Simulation summary

Compound; Symmetry; Method; Remark; Result
Ba11Cd6Sb12; C2/m; r2SCAN+rVV10; -; "bandgap pressure coefficient αP -17.1 meV/GPa; calculated change in band gap per unit volumetric strain 0.59 eV; calculated volume deformation potential of the minimum direct band gap 0.59 eV; K 34.3 GPa"
monoclinic calcium gold scandium selenide (CaAuScSe₃); P2₁/m; HSE; -; calculated energy gap 0.20 eV
orthorhombic manganese indium fluoride (MnInF₃); Ama2; r2SCAN+U; -; "maximum spin moment within an atomic sphere 4.09 Bohr magnetons; total energy of the lowest non-AM ordering minus that of the lowest AM ordering -7.5 meV per magnetic atom"
W2RhPt5; Amm2; r²SCAN; -; Fermi-level density of states 0.34 per eV per atom
rhombohedral zirconium tantalum selenide (Zr₃TaSe₈); R3̄m; r2SCAN+rVV10; -; "volume-normalised absorption cross-section of a small spherical particle in water over 400–700 nm 19 μm²/μm³; volume-normalised absorption cross-section of a small spherical particle in water over 700–1350 nm 2.2 μm²/μm³"
monoclinic strontium lutetium gold selenide (SrLuAuSe₃); P2₁/m; r2SCAN+rVV10; -; "average net Bader charge per Sr atom 1.52 e; average net Bader charge per Lu atom 1.91 e; average net Bader charge per Au atom -0.19 e; average net Bader charge per Se atom -1.08 e"
BaMg2Au2Sn2; R-3m; r²SCAN; -; "average net Bader charge per Ba atom 1.27 e; average net Bader charge per Mg atom 1.57 e; average net Bader charge per Au atom -1.51 e; average net Bader charge per Sn atom -0.69 e"
trigonal SrHf(AsO₄)₂; P3̄; r²SCAN; -; "electric field gradient Vzz at Sr -5.72 ×10²¹ V/m²; Sr quadrupolar asymmetry parameter ηQ 0.00; Sr quadrupolar coupling magnitude 42.2 MHz; highest NQR transition frequency for Sr 7.03 MHz; electric field gradient Vzz at Hf -12.6 ×10²¹ V/m²; Hf quadrupolar asymmetry parameter ηQ 0.00"
rhombohedral cesium protactinium iodide (CsPaI₆); R3̄m; r2SCAN+rVV10; -; atomic volume 47.4 A^3/atom
Ba2PtZrO6; Fm-3m; r²SCAN; -; "bandgap pressure coefficient αP 26.5 meV/GPa; calculated change in band gap per unit volumetric strain -4.62 eV; calculated volume deformation potential of the minimum direct band gap -4.61 eV; K 174 GPa"
rhombohedral palladium aluminum silicide (PdAl₄Si); R3̄m; r²SCAN; -; ΔHf -0.31 eV per atom
Ba3Tm2ReO9; P-3m1; r²SCAN; 4f levels left out; calculated band-gap energy (incl. SOC) 0.00 eV
monoclinic Sr₄O(SeO₃)Se₂; Pm; r²SCAN; -; "E_above_hull 116 meV atom⁻¹; cohesive energy (E_coh) 4.60 eV per atom; theoretical density 4.44 g/cm^3"
tetragonal La₅AlSn₂ intermetallic; I4/mcm; r²SCAN; -; "intraband plasma frequency 1.53 eV; root-mean-square Fermi velocity 2.07 ×10⁵ m/s; bulk resistivity × electron mean free path 47.6 ×10⁻¹⁶ Ω m²; smallest principal plasma frequency 1.48 eV; largest intraband plasma frequency 1.56 eV; ρλ along the most favorable axis 46.2 ×10⁻¹⁶ Ω m²"
orthorhombic barium rhodium silicide (Ba₂Rh₅Si₄); Fmmm; r²SCAN; -; "first-neighbor distance r(Rh–Si) 2.38 Å; first-neighbor distance r(Ba–Rh) 3.40 Å"
LaY5Al3; P-62m; r²SCAN; -; "N_5d(EF) of La in states/(eV·La atom) 0.96; N_4f(EF) of La in states/(eV·La atom) 0.12; N_4d(EF) of Y in states/(eV·Y atom) 0.96; N_3p(EF) of Al in states/(eV·Al atom) 0.29"